First-principles data

At the hybrid DFT (HSE06) level, a Cd-for-In substitution in InAl<sub>4</sub>P<sub>3</sub>Sb<sub>2</sub> in R3m, rhombohedral (1 in 4) shows a substitution energy of 0.71 eV.

At the r²SCAN+D3(BJ) level, a sheet of VTe2 in R3m (1 layer) shows a computed E<sub>g</sub> of 0.36 eV.

At the DFT (LDA) level, Rb<sub>2</sub>NiSb<sub>2</sub> in Cmcm, orthorhombic (remark: doubtful: it includes the strain energy of another functional's geometry) shows an E<sub>f</sub> of -0.27 eV/atom.

At the DFT-PBEsol level, ordered Zn0.2Cd0.8Se0.2S0.2Te0.6 in Cm shows an E<sub>f</sub> of -0.44 eV/atom.

At the DFT (LDA) level, Re<sub>8</sub>CrFeSi<sub>6</sub> in I-42m, tetragonal shows a density of states N(E) averaged over approximately E<sub>F</sub> ± 0.4 eV of 0.773 states/eV per atom, a spin polarization near E<sub>F</sub> of 4.41 % and a largest local magnetic moment (spin contribution) of 1.172 Bohr magnetons.

According to PET-OMat-S (machine-learned potential), Cd substituting for Ga in MoMnGaC in P-3m1 (1 in 8) has a substitution energy of 0.98 eV.

At the DFT-PBEsol level, a neutral vacant Ti site (next to 3 N) in Ti<sub>5</sub>Al<sub>2</sub>CN<sub>2</sub> in R-3m, rhombohedral (40-atom cell) shows a density of states N(E) averaged over approximately E<sub>F</sub> ± 0.4 eV of 0.438 states/eV per atom.

At the HSEsol level, a 2D sheet of HfPt<sub>4</sub>S<sub>2</sub>Se<sub>8</sub> in Cm, monoclinic (2 layers) shows a computed E<sub>g</sub> (direct) of 1.178 eV.